A C atom (in C6H17HfN2; bonded to 3 H and C; one of 2 alike) of the adsorbed product of the step O-Hf(NEtMe)3* + H2 → O-HfH(NEtMe)2* + HNEtMe (earlier: Hf(NEtMe)4 binds at O-H and loses NEtMe as HNEtMe) on α-cristobalite SiO2(101) with 4.9 single silanols per nm² (coverage 0.61 per nm²) was studied in PBEsol ΔSCF on r2SCAN+rVV10 geometries (remark: its lab check passed, but had no case like this; the product may have lower forms), where its binding energy Eb of the carbon 1s level with respect to the vacuum level of the surface without adsorbates (calibrated to one measured line) equals 289.75 eV.